compound	space group	case	theory	remark	result
Si3P4	I-43d	-	revPBE+D3(BJ)	doubtful	DOS within ~0.4 eV of EF 0.232 states/eV per atom
WReTe4	P-6m2	-	rev-vdW-DF2	-	unit-cell edge length a 3.600 angstrom; lattice parameter c 13.74 angstrom; density ρ 9.482 g cm⁻³; average distance from each atom to its closest neighbor 2.720 angstrom; shortest center-to-vertex distance in the W coordination polyhedron 2.748 angstrom; longest W bond length in the first coordination shell 2.748 angstrom
hexagonal NbB2	-	-2.4% biaxial strain parallel to (0001)	PET-OMAD-S (machine-learned potential)	without LO-TO splitting	highest Γ-point phonon frequency 844 1/cm
ZnSiO3	Ibam	-1% axial strain in the [010] direction	DFT (LDA)	-	effective mass of electrons 0.45 m_e
CsKAgScCl6	P4/nmm	-	DFT-PBE	-	calculated direct gap Eg,dir 3.212 eV
La2SSe2	P-6m2	(10-10) in-plane biaxial strain of +2.4%, no out-of-plane cell relaxation	DFT-PBE	without LO-TO splitting	highest Γ-point phonon frequency 285 1/cm
ZrPI	-	2D slab, in-plane strain: +1%, biaxial	DFT-PBE	-	calculated direct gap Eg,dir 1.902 eV
TaAl2	Fm-3m	-	revTPSS	-	calculated E_gap 0.00 eV